Simulation summary

* AlN(10-10), with one NH2 on each top Al and one H on each top N, after replacing 4.3 NH2 per nm² by F, 0.93 nm² cell: r2SCAN+rVV10 (remark: from a provisional projection) mean ICOHP of the intact Al–N back bonds before modification, for surface Al bonded to 1 F of the added atoms -5.41 eV, mean ICOHP of the intact Al–N back bonds after modification, for surface Al bonded to 1 added F -5.51 eV
* amorphous Si3N4 with NH2 and NH (rearranged, 0.9 NH2/nm² replaced by Br), 1.16 nm² cell: r2SCAN+rVV10 (remark: from a provisional projection; one patch of a glass that a learned potential made) mean ICOHP of the intact Si–N back bonds before modification, for surface Si bonded to 1 Br of the added atoms -7.95 eV, mean ICOHP of the intact Si–N back bonds after modification, for surface Si bonded to 1 added Br -8.15 eV